{"compound": "RbSc5Te4Se4", "space_group": "Cm, monoclinic", "system": "biaxially strained by +3.6% in the (001) plane", "method": "revPBE0", "theoretical band gap [eV]": 2.30}
{"compound": "wurtzite MgTe", "space_group": "P63mc", "method": "HSE06+D3", "theoretical band gap [eV]": 3.38, "experiment": "band gap 3.49 eV (β, wurtzite, direct)"}
{"compound": "PtI2Br", "space_group": "C2/c, monoclinic", "system": "biaxially strained by +2% in the (001) plane", "method": "DFT (r2SCAN)", "theoretical band gap [eV]": 0.34}
{"compound": "CaK2Se2", "space_group": "P-3m1, trigonal", "system": "biaxially strained by +0.8% in the (10-10) plane", "method": "hybrid DFT (HSE06)", "theoretical band gap [eV]": 2.89}